{"compound": "α-cristobalite SiO2(101) slab with single (Q3) silanols at a coverage of 4.9 nm⁻²", "system": "C atom (in C6H14NSi; bonded to 3 H and Si; one of 2 alike) of the adsorbed product of the step O-H* + SiMe3(NC4H8) → O-SiMe2(NC4H8)* + CH4, coverage 0.61 × 10¹⁴ cm⁻²", "method": "PBEsol ΔSCF on r2SCAN+rVV10 geometries", "remark": "not checked against measurements; the product may have lower forms", "core-level C 1s binding-energy shift (relative to C bonded to 3 H and Si in gaseous SiMe3(NC4H8)) [eV]": 0.27}